First-principles data

crystal, symmetry, case, method, result
CGeSi, C2/m, -, DFT-r2SCAN, electronic density of states near the Fermi level (within about 0.2 eV) 0.051 states/eV per atom
Au2NiIn, I4/mmm, -, optB88-vdW, electronic density of states near the Fermi level (within about 0.2 eV) 0.504 states/eV per atom; average band velocity magnitude at EF 7.697 10⁵ m/s
ZrPtGa, P63/mmc, -0.75% uniaxial strain along [11-20], DFT-PBEsol, electronic density of states near the Fermi level (within about 0.2 eV) 0.561 states/eV per atom; strain energy per atom 0.573 meV atom⁻¹; uniaxial stress (tension positive) -1.699 GPa
ε-Ag3Sn, Pmmn, +2% biaxial strain in the (001) plane, DFT (LDA), electronic density of states near the Fermi level (within about 0.2 eV) 0.234 states/eV per atom; mean biaxial stress (tension positive) 2.422 GPa